DFT results

When N-site C (site 2 of 2) in TaNbN (No. 157) (1/9 substitution) is calculated with SevenNet-l3i5 (machine-learned potential), the substitution energy E_sub is 1.59 eV.

We ran GGA-PBE on Zn substituting for Ga (site 2 of 3) in Ga3Al5As8 (P3m1) (1 in 9) and found that its substitution energy E_sub is 0.78 eV.

We ran PET-OMat-S (machine-learned potential) on Ge-site Sb (site 1 of 6) in ordered Sn0.25Si0.25Ge0.5 (No. 156) (1/18 substitution) and found that its substitution energy E_sub is 0.40 eV.

We ran r²SCAN on Ni-site Zn in PdNi2 (No. 139) (1/18 substitution) (remark: doubtful: it includes the strain energy of another functional's geometry) and found that its substitution energy E_sub is -0.81 eV.

We ran r²SCAN on Au substituting for Ru in B2 RuAl (Pm-3m) (1 in 16) and found that its substitution energy E_sub is -0.24 eV.

We ran DFT-LDA on I substituting for Te (site 2 of 4) in NbWTe4 (Cm) (1 in 24) (remark: doubtful: it includes the strain energy of another functional's geometry) and found that its substitution energy E_sub is -0.92 eV.

We ran MACE-MPA-0+D3(BJ) (machine-learned potential) on Zr-site La in BaSrHfZrO6 (No. 123) (1/4 substitution) and found that its substitution energy E_sub is 3.62 eV.

We ran rSCAN on Rh-site Au in YRh2Si2 (No. 139) (1/10 substitution) (remark: doubtful: it includes the strain energy of another functional's geometry) and found that its substitution energy E_sub is 1.90 eV.

When Si-site P (site 2 of 2) in ordered Sn0.125Ge0.625Si0.25 (No. 156) (1/8 substitution) is calculated with GGA-PBEsol, the substitution energy E_sub is 0.28 eV.

We ran r²SCAN on Nb substituting for Se in glaserite-type K3NaSe2O8 (P-3m1) (1 in 6) (remark: doubtful) and found that its substitution energy E_sub is -3.78 eV.

We ran PBE+D3(BJ) on In-site Pb in InGaSSe (No. 160) (1/7 substitution) and found that its substitution energy E_sub is 1.38 eV.

We ran PET-OMat-S (machine-learned potential) on Fe substituting for Ni in MoNiSi (F-43m) (1 in 8) and found that its substitution energy E_sub is -1.15 eV.

When Sc-site Cd in zinc blende ScN (1/16 substitution) is calculated with PET-OMat-S+D3(BJ) (machine-learned potential), the substitution energy E_sub is 5.05 eV.

We ran PET-OMAD-S (machine-learned potential) on Pb-site Ga in La4Pb3 (No. 220) (1/12 substitution) and found that its substitution energy E_sub is 0.12 eV.

We ran GGA-PBEsol on Bi substituting for Te (site 1 of 2) in SnGe2SeTe2 (Cm) (1 in 8) (remark: doubtful: it relaxed to a cell whose proportions differ from the given one's by over 8%) and found that its substitution energy E_sub is 0.87 eV.

When Cu-site Ag in CuP2 (No. 14) (1/8 substitution) is calculated with MACE-MPA-0+D3(BJ) (machine-learned potential), the substitution energy E_sub is 0.49 eV.